{"formula": "Sc4Ta2C5", "sg": "#8", "xc": "r²SCAN", "volume [Å³/atom]": 13.3}